DFT results

At the LDA level, a freestanding sheet of GeMnSe4 [No. 10] (layer number N = 1) shows a magnetization M of 0.45 μ_B/atom.
At the vdW-DF3-opt2 level, the (110) surface of AgIn2Sn2 [No. 107] (11.5 Å thick film) (remark: doubtful: it includes the strain energy of another functional's geometry) shows a surface energy σ of 0.53 J/m².
According to optB88-vdW, a freestanding sheet of PtSe4Te [No. 2] (layer number N = 1) has an ionisation energy of 5.38 eV.
At the HSE06 level, AgCs3F4 [No. 71] shows an E_f of -2.29 eV atom⁻¹.
According to HSE06, the (110) surface of AuBa2P [No. 225] (11.0 Å thick film) has a calculated lowest direct bandgap of 1.199 eV.
At the HSE06 level, A15 Cr3Rh [Pm-3n] shows a DOS within ~0.4 eV of EF of 0.951 states/eV per atom.
At the HSE06 level, Ga at the Ge position (Ga_Ge) (site 2 of 3) in Ge6Ni6Zr [No. 162] (1 in every 18 substituted) shows a DOS within ~0.4 eV of EF of 0.432 states/eV per atom.
At the HSE06 level, a (10-10)-oriented film of CN2Nb6 (slab thickness of about 9 Å, indexed in the ordered cell, Nb atoms nearest the surface replaced with Ta) shows a work function of 3.73 eV.